Crystal  Symmetry  observed  Functional  Result
Co₃Ni₃Cd₂C₂  P4mm  -  PBE  density 8.811 g/cm3; mean nearest-neighbor separation 2.067 Å; length of lattice vector a 3.841 Å; cell parameter along the c axis 7.688 Å
Al2S3  R-3c  density 2.36 g/cm³ (γ)  PBE  density 2.842 g/cm3; mean nearest-neighbor separation 2.392 Å; length of lattice vector a 6.076 Å; cell parameter along the c axis 16.46 Å; Al-site bond length averaged over the 6 nearest neighbours 2.430 Å